At the PET-MAD-S 1.6 (machine-learned potential) level, Pb3C2Ge [I-4m2] shows a B0 of 63 GPa.
According to PET-OMAD-S+D3(BJ) (machine-learned potential), Ga2PAs [P3m1] has a B0 of 78 GPa.
At the MACE-MPA-0 (machine-learned potential) level, ordered TiVSi1.5Ge0.5 [Pm] shows a B0 of 143 GPa.
As measured, ZrC (Fm-3m) has a bulk modulus of 220 GPa (single crystal, 298 K). According to PET-OMat-S (machine-learned potential), zirconium carbide (ZrC) [P6_3/mmc] has a B0 of 168 GPa.